First-principles data

Within RPBE ΔSCF on r2SCAN+rVV10 geometries, a surface Co atom (bonded to 7 Si, and to Se of the adsorbate; 0.4 Å below the adsorbate-free surface's top heavy atom) beside intact adsorbed H2Se on bare CoSi2(111), ending in a Si-Co-Si trilayer (coverage 0.91 per nm²) (remark: its lab check passed, but had no case like this; at best metastable, as a reacted form is lower) is found to have a Co 2p3/2 CLS relative to the substrate component of -0.20 eV.

A surface Co atom (bonded to 9 Co, and to Al of the adsorbate; level with the adsorbate-free surface's top heavy atom; one of 3 alike) beside reacted AlMe2Cl (split into CH3Al (on Co), CH3 (on Co) and Cl (on Co)) on bare Co(0001) slab (coverage 1.19 per nm²) was studied in PBEsol ΔSCF on r2SCAN+rVV10 geometries (remark: its lab check passed, but had no case like this; other products may be lower; about the mean of a spin-split line), where its Co 2p3/2 CLS relative to the substrate component equals -0.16 eV.